Computed values

Task: estimate the r2SCAN+rVV10 result for Ge4Te3S (space group P2/c).
Answer: formation energy -0.05 eV per atom